Calculated properties

Q: What does DFT (r2SCAN) give for Zr₄GeBi₇ [#6]?
A: The Bi-site bond distance averaged over the first neighbor shell is 3.175 Å.